When cubic NaSrSb (F4̄3m) is calculated with hybrid DFT (HSE06), the calculated band gap is 2.16 eV.
We ran DFT (r2SCAN) on orthorhombic Lu₂YPt₂ (Pnma) and found that its theoretical density is 11.63 g cm⁻³, its E_hull (compound itself excluded from the hull) is 52 meV per atom, its E_coh per atom is 5.97 eV atom⁻¹ and its electronic DOS g(E_F) is 0.56 per eV per atom.
We ran DFT (r2SCAN) on orthorhombic Ca₂Fe₃As₄ (Ibam) and found that its cell volume per atom is 19.5 Å³ per atom.
We ran r2SCAN+rVV10 on monoclinic AgHgI₃ (Cc) (no spin) and found that its shear modulus μ is 5 GPa and its modulus of elasticity is 14 GPa.
When orthorhombic LuCoSi₂ (Cmcm) is calculated with DFT (r2SCAN), the cell volume per atom is 15.0 Å³ per atom.
When tetragonal GdRh₅Tl₄ (P4/m) is calculated with DFT (r2SCAN), the theoretical density is 13.72 g cm⁻³, the E_coh per atom is 4.13 eV atom⁻¹ and the electronic DOS g(E_F) is 0.32 per eV per atom.
We ran DFT (PBE) on tetragonal SrLa₂FeO₅ (I4/mcm) and found that its net spin moment is 0.44 Bohr magnetons per atom.
We ran hybrid DFT (HSE06) on monoclinic RbAu₂TaTe₄ (P2) and found that its calculated smallest valence-to-conduction band separation at the same k-point is 1.81 eV.
Experimentally, PdCl2 (hexagonal) has a formation enthalpy of -173.2 kJ/mol (298 K). When monoclinic PdCl₂ (Cm) is calculated with r2SCAN+rVV10, the formation energy per atom is -0.64 eV atom⁻¹.
We ran DFT (r2SCAN) on rhombohedral WTeO₆ (R32) and found that its net spin moment is 0.00 Bohr magnetons per atom.
When triclinic Mg₂Hf₅O₁₂ (P1) is calculated with DFT (r2SCAN), the formation energy per atom is -3.59 eV atom⁻¹.
When rhombohedral Cs₃Sb₇ (R3c) is calculated with r2SCAN+rVV10, the cell volume per atom is 45.5 Å³ per atom.
When triclinic Ga₂Si₄O₁₁ (P1̄) is calculated with r2SCAN+rVV10, the theoretical density is 3.13 g cm⁻³, the E_hull (compound itself excluded from the hull) is 84 meV per atom and the E_coh per atom is 6.04 eV atom⁻¹.
When orthorhombic CoMoTeO₆ (P2₁2₁2) is calculated with DFT (PBE), the formation energy per atom is -1.35 eV atom⁻¹.
When tetragonal CrSeF (I4/m) is calculated with DFT (PBE), the cell volume per atom is 17.9 Å³ per atom.
When tetragonal YPt₄Be₄ (P4/nmm) is calculated with DFT (PBEsol), the theoretical density is 12.63 g cm⁻³ and the electronic DOS g(E_F) is 0.22 per eV per atom.
We ran hybrid DFT (HSE06) on hexagonal NaGeCl₃ (P6₃) and found that its calculated band gap is 4.06 eV.
We ran r2SCAN+rVV10 on Ca3YSb3 (C2) and found that its net spin moment is 0.00 Bohr magnetons per atom.
When Cs5BiCrO3 (P21/m) is calculated with DFT (r2SCAN), the cell volume per atom is 37.6 Å³ per atom.
When cubic CaPt₃ (Pm3̄m) is calculated with DFT (r2SCAN), the cell volume per atom is 16.8 Å³ per atom.
When NpMn2 (Fd-3m) is calculated with DFT (r2SCAN), the formation energy per atom is -0.02 eV atom⁻¹.
We ran DFT (r2SCAN) on OsTeBr (P-3m1) and found that its calculated smallest valence-to-conduction band separation at the same k-point is 1.23 eV.
When monoclinic FeAl₂CrO₆ (Pc) is calculated with r2SCAN+U, the theoretical density is 4.65 g cm⁻³ and the E_hull (compound itself excluded from the hull) is 26 meV per atom.
When cubic MgHfF₆ (Fm3̄m) is calculated with PBE0, the calculated smallest valence-to-conduction band separation at the same k-point is 10.48 eV, the theoretical density is 4.14 g cm⁻³ and the E_hull (compound itself excluded from the hull) is -51 meV per atom.
In experiments on UN (NaCl type, Fm-3m), the shear modulus is 101 GPa and the Young's modulus is 260.4 GPa (polycrystal, 298 K, adiabatic, porosity fit at zero porosity). When rhombohedral UN (R3̄m) is calculated with DFT (r2SCAN), the shear modulus μ is 92 GPa and the modulus of elasticity is 237 GPa.
We ran r2SCAN+rVV10 on cubic EuF₂ (Fm3̄m) (remark: the magnetic order is undecided) and found that its net spin moment is 2.33 Bohr magnetons per atom.
We ran hybrid DFT (HSE06) on tetragonal GaSbO₄ (I4₁md) and found that its calculated band gap is 2.91 eV.
When tetragonal Ca₉Si₃Sb₂ (I4̄m2) is calculated with DFT (r2SCAN), the cell volume per atom is 33.9 Å³ per atom.
We ran r2SCAN+U on tetragonal Cs₂MgCrF₆ (P4/mmm) and found that its cell volume per atom is 15.5 Å³ per atom.
When double perovskite Cs2BiInBr6 (Fm-3m) is calculated with hybrid DFT (HSE06), the calculated band gap is 1.02 eV.
We ran DFT (r2SCAN) on monoclinic K₄As₂O₇I₂ (C2) and found that its formation energy per atom is -1.54 eV atom⁻¹.
When rhombohedral CuAgC₆I₂ (R3m) is calculated with r2SCAN+rVV10, the theoretical density is 4.73 g cm⁻³, the E_hull (compound itself excluded from the hull) is 36 meV per atom, the E_coh per atom is 5.70 eV atom⁻¹ and the electronic DOS g(E_F) is 0.00 per eV per atom.